{"compound": "Ga₅AlAs₄Sb₂", "space_group": "No. 156", "system": "silicon-on-antimony substitution (Si_{Sb}) (next to 4 Ga), 1/8 substitution", "method": "HSE06 hybrid DFT", "theoretical widest gap near the Fermi level [eV]": 0.429, "theoretical gap between filled and empty levels [eV]": 0.000}
{"compound": "Li2MnBr5", "space_group": "Cm", "system": "Ti substituting for Mn, 1 in 4", "method": "HSE06 hybrid DFT", "remark": "doubtful: the moment doesn't fit the electron count, so bands are partly filled on this k-mesh", "theoretical widest gap near the Fermi level [eV]": 1.071, "theoretical gap between filled and empty levels [eV]": 0.000, "net spin moment of the cell [μB]": 4, "largest spin moment on one atom [μB]": 4.348}